Simulation summary

formula	space group	method	result
Na₅IO₄Cl₂	Amm2	HSE	calculated VBM–CBM gap 4.66 eV
Ta5Mo4Fe	P4/mmm	r2SCAN + SOC	μ_orb of Fe (spins ∥ c) 0.077 Bohr magnetons; m_orb(Fe) for M ∥ a 0.070 Bohr magnetons
Fe3V2W(PO4)6	R3	HSE	calculated minimum direct band gap 1.61 eV
MnCrTe4	P2/m	HSE	calculated VBM–CBM gap 0.00 eV